First-principles data

methylated amorphous SiO2 (a model of SiOCH), with 2.8 Si-CH3 and 1.4 OH per nm², 1,3-dimethylimidazol-2-ylidene adsorbed, 1.45 nm² cell
functional: transition-state theory on rev-vdW-DF2//r2SCAN+rVV10
remark: not checked against measurements; one patch of a glass that a learned potential made; the slab may have a lower form
Arrhenius activation energy for molecular desorption (250 °C): 1.10 eV
log10 of the molecular desorption rate constant in s⁻¹ at 150 °C: 4.1
log10 of the molecular desorption rate constant in s⁻¹ at 250 °C: 6.6
log10 of the molecular desorption rate constant in s⁻¹ at 350 °C: 8.3
log10 of the molecular desorption rate constant in s⁻¹ at 450 °C: 9.5

amorphous Si$_{3}$N$_{4}$ surface with 4.3 NH$_{2}$ nm⁻² and 4.3 NH nm⁻², Mo(CO)6 adsorbed on a full inhibitor layer of butanoic acid (bound by nPrCOOH + NH2* → C4H7O2* + NH3; 4.3 per nm²), 1.16 nm² surface unit cell
functional: transition-state theory on ωB97M-V//r2SCAN+rVV10
remark: not checked against measurements; one patch of a glass that a learned potential made; the slab has a lower form; with estimated vibrations
Arrhenius activation energy for molecular desorption (250 °C): 0.47 eV
log10 of the molecular desorption rate constant in s⁻¹ at 150 °C: 10.8
log10 of the molecular desorption rate constant in s⁻¹ at 250 °C: 11.9
log10 of the molecular desorption rate constant in s⁻¹ at 350 °C: 12.6